| crystal | symmetry | method | undoped carriers of each sign (600 K) [per cm³] | undoped carriers of each sign (900 K) [per cm³] |
|---|---|---|---|---|
| SrGaSbO | P63mc, hexagonal | r2SCAN + SOC | 5e+14 | 4.9e+16 |
| stannite Ag2CdGeSe4 | I-42m, tetragonal | HSE06 + SOC | 4.5e+15 | 1.5e+17 |